We ran rev-vdW-DF2//r²SCAN+rVV10 on the reaction Hf(NO3)4 → Hf(NO3)3* + NO3* at a full inhibitor layer of (dimethylamino)trimethylsilane (bound by SiMe3(NMe2) + H* → SiC3H9* + C2H7N; 2.5 per nm²) on a-HfO2 with a surface OH coverage of 6.7 per nm² (1.19 nm² cell) (remark: not checked against measurements; one patch of a glass that a learned potential made; the top may be a constrained point on the way into the layer; the top of the way in, as none of the reaction's own was located) and found that its transition-state energy (relative to the separated reactants) is 0.22 eV and its shift of the transition-state energy by the inhibitor (inhibited less uninhibited surface, each at its best site) is 1.98 eV.
We ran transition-state theory on r²SCAN+rVV10 on the reaction C5H9O* → C4H9* + CO* at a full inhibitor layer of pivalic acid (bound by tBuCOOH → C5H9O* + O* + ½ H2; 2.6 per nm²) on clean Mo(110) (1.54 nm² cell) (remark: this method missed its lab check on layers' densities and losses; the products may lie far above their lowest places; with estimated vibrations) and found that its log10 of the reverse rate constant in s⁻¹ (250 °C) is 11.9.
When the reaction MoH(C5H5)2* + H2 → MoH2(C5H5)2* + H* (with that H on an atom that held the fragment, and then MoC10H12 leaves to the gas) on a-SiO2 at 4.1 OH nm⁻² with surface-bound O-MoH(C5H5)2* from the Cp2MoH2 + O-H* step with H2 elimination (1.45 nm² cell, gas at 10 Pa) is calculated with transition-state theory on ωB97M-V//r²SCAN+rVV10 (remark: not checked against measurements; an approximate top, which may be no true saddle; an upper limit; one patch of a glass that a learned potential made; the precursor's own reaction is doubtful; the slab has a lower form), the log10 of the net rate per site in s⁻¹, ignoring competing reactions (150 °C) is -10.7, the log10 of the net rate per site in s⁻¹, ignoring competing reactions (250 °C) is -8.0, the log10 of the net rate per site in s⁻¹, ignoring competing reactions (350 °C) is -6.1 and the log10 of the net rate per site in s⁻¹, ignoring competing reactions (450 °C) is -4.8.
When bis(cyclopentadienyl)dimethylhafnium adsorbed on a full inhibitor layer of aniline (bound by aniline → C6H6N* + ½ H2; 2.7 per nm²), less one molecule per cell, on clean W(110) (1.48 nm² cell, gas at 10 Pa) is calculated with transition-state theory on rev-vdW-DF2//r²SCAN+rVV10 (remark: not checked against measurements; with estimated vibrations), the log10 of the equilibrium fractional coverage by the intact molecule, ignoring reactions (250 °C) is -5.8.